At the r2SCAN+rVV10, averaged at 300 K level, CsIO$_{3}$ (Pmn2$_{1}$) shows a mean hole mass of 0.93 mₑ.

According to r2SCAN, averaged at 300 K, Rb2Cu2SnTe4 (Fmm2) has a mean hole mass of 0.837 mₑ.

According to r2SCAN, averaged at 300 K, Ag2SrSiSe4 (I222) has a mean hole mass of 0.363 mₑ.

According to r2SCAN+rVV10, averaged at 300 K, AgAlS$_{2}$ (P-4m2) has a mean hole mass of 1.58 mₑ.

At the r2SCAN+rVV10, averaged at 300 K level, Ge$_{2}$SiH (P1) shows a mean hole mass of 0.48 mₑ.

At the r2SCAN, averaged at 300 K level, demicheleite-(Cl) (BiSCl) (Pnma) shows a mean hole mass of 0.92 mₑ.

According to r2SCAN+rVV10, averaged at 300 K, KSn$_{2}$I$_{5}$ (I4/mcm) has a mean hole mass of 1.65 mₑ.

According to r2SCAN, averaged at 300 K, AgSbSe$_{2}$ (Fd-3m) has a mean hole mass of 0.36 mₑ.

According to r2SCAN+rVV10, averaged at 300 K, GaGeTe (P-3m1) has a mean hole mass of 0.39 mₑ.

According to r2SCAN+rVV10, averaged at 300 K, GaGeS (R-3m) has a mean hole mass of 0.39 mₑ.

According to r2SCAN, averaged at 300 K, SnS (Ama2) has a mean hole mass of 0.14 mₑ. In experiments on SnS (orthorhombic, Pnma), the hole mass is 0.95 m_e (density-of-states).

According to r2SCAN, averaged at 300 K, HgAl$_{2}$O$_{4}$ (Fd-3m) has a mean hole mass of 1.16 mₑ.

According to r2SCAN, averaged at 300 K, NiCr2Se4 (C2/m) has a mean hole mass of 0.82 mₑ.

At the r2SCAN+rVV10, averaged at 300 K level, MnAgAs (P4/nmm) shows a mean hole mass of 1.11 mₑ.

According to r2SCAN, averaged at 300 K, InOI (Pca2$_{1}$) has a mean hole mass of 1.36 mₑ.

At the a calculation of effective masses (r2SCAN on HSE06's structure, without spin-orbit coupling) level, Ra$_{2}$AcTaO$_{6}$ (R3) shows a mean hole mass of 3.85 mₑ, a density-of-states mass of the electrons of 0.38 mₑ, an electron mass in the lightest direction of 0.33 mₑ, an electron mass in the heaviest direction of 0.42 mₑ, an electrons' distance to the next band at their edge of 1.00 eV and a density-of-states mass of the holes of 11.33 mₑ.